{"formula": "monoclinic hafnia", "case": "defect pair of a scandium atom occupying a hafnium lattice site and a scandium atom occupying a hafnium lattice site (ScHf–ScHf), charge -1, spin 1/2, about C1 symmetry, nucleus: Sc with 7 O at 2.06 to 2.33 Å, part of the defect, 2.17 Å from the atom with the most spin", "xc": "PBEsol on HSE06 geometries", "remark": "transition-metal guests' couplings missed their lab check; this charge is never the stable one", "⁴⁵Sc isotropic hfc constant [MHz]": -9.41, "(A∥ − a_iso)/2 for the ⁴⁵Sc nucleus [MHz]": -0.26}
{"formula": "HfZrO4", "sg": "Pc", "case": "Al on Hf's site next to Sc on Hf's site, polar orthorhombic phase, Hf and Zr in alternate (001) planes, charge -1, spin 1/2, about C1 symmetry, nucleus: Sc with 7 O at 2.04 to 2.58 Å, part of the defect, 2.58 Å from the atom with the most spin", "xc": "HSE", "remark": "transition-metal guests' couplings missed their lab check; this charge is never the stable one", "⁴⁵Sc isotropic hfc constant [MHz]": -4.74, "(A∥ − a_iso)/2 for the ⁴⁵Sc nucleus [MHz]": 1.17}
{"formula": "monoclinic zirconium dioxide", "case": "defect pair of a niobium atom occupying a zirconium lattice site and a scandium atom occupying a zirconium lattice site (NbZr–ScZr), charge -1, spin 1/2, about C1 symmetry, nucleus: Sc with 7 O at 2.07 to 2.32 Å, part of the defect, 3.87 Å from the atom with the most spin", "xc": "PBEsol on HSE06 geometries", "remark": "transition-metal guests' couplings missed their lab check", "⁴⁵Sc isotropic hfc constant [MHz]": 4.01, "(A∥ − a_iso)/2 for the ⁴⁵Sc nucleus [MHz]": 0.83}